Q: What does PBEsol give for randomly distributed substitutional V on Ru sites in elemental ruthenium (P6_3/mmc) (3.1 per 100 lattice sites)?
A: The smallest nearest-neighbour separation between vanadium atoms is 2.69 Å, the closest V···Ru contact is 2.57 Å and the smallest nearest-neighbour separation between ruthenium atoms is 2.59 Å.